Computed values

Within DFT-r2SCAN, a two-dimensional crystal of TaSn₃S₆Se₂ is found to have a N(E) within ~0.4 eV of EF of 0.164 states/eV per atom.
The point defect Sc_Sr (4-fold site) in ordered Sr₄.₅Ca₀.₅Si₃ (No. 12) (1-in-18 replacement) was studied in r²SCAN+SOC, where its N(E) within ~0.4 eV of EF equals 0.290 states/eV per atom.
The point defect Na_Hf (site 3 of 3) in Hf₅TaC₄N₂ (No. 164) (1-in-15 replacement) was studied in DFT-r2SCAN, where its N(E) within ~0.4 eV of EF equals 0.180 states/eV per atom.
Sr₂MoAlO₆ (No. 225) was studied in DFT-PBEsol, where its N(E) within ~0.4 eV of EF equals 0.364 states/eV per atom, its spin polarization around the Fermi energy equals 47.03 % and its maximum site-projected spin moment equals 0.525 Bohr magnetons.
Within r²SCAN+SOC, GeSi₆C (No. 38) is found to have a N(E) within ~0.4 eV of EF of 0.090 states/eV per atom.
The point defect Pd_Al in MnAl (No. 221) (1-in-16 replacement) was studied in DFT-PBEsol, where its N(E) within ~0.4 eV of EF equals 1.010 states/eV per atom, its spin polarization around the Fermi energy equals -64.67 %, its total magnetic moment per cell equals 31.54 Bohr magnetons and its maximum site-projected spin moment equals 2.000 Bohr magnetons.
The point defect Oᵢ (q = 0) in RhCu₄ (No. 87) (simulation box of 30 atoms) was studied in DFT-PBEsol, where its N(E) within ~0.4 eV of EF equals 0.657 states/eV per atom.
TaRu₂Pt (No. 123) was studied in DFT-PBEsol, where its N(E) within ~0.4 eV of EF equals 0.771 states/eV per atom.
Within DFT-HSE06, the point defect As_Al in A15 V₃Al (As doping level: 12.5%) (remark: doubtful: the cells may be in different spin or electronic states, so their differences needn't come from the stated change) is found to have a N(E) within ~0.4 eV of EF of 0.667 states/eV per atom, a spin polarization around the Fermi energy of -32.44 %, a total magnetic moment per cell of 13.78 Bohr magnetons and a maximum site-projected spin moment of 0.963 Bohr magnetons.
Within DFT-r2SCAN, Sn₂Si₂CGe₃ (No. 35) is found to have a N(E) within ~0.4 eV of EF of 0.032 states/eV per atom, an isotropic shear modulus μ (Hill approximation) of 57.14 GPa, an E_VRH of 138.9 GPa, a Poisson's ratio (Voigt–Reuss–Hill average) of 0.215 and an empirical Vickers hardness estimate of 8.628 GPa.
Within DFT-PBEsol, Zn substituting for As (next to 6 Zr) in HfZr3Sb2As2 (P3m1) (1 in 8) is found to have a N(E) within ~0.4 eV of EF of 0.421 states/eV per atom.
La₃Pd₂CuAl₃ (No. 157) was studied in HSEsol, where its N(E) within ~0.4 eV of EF equals 0.431 states/eV per atom.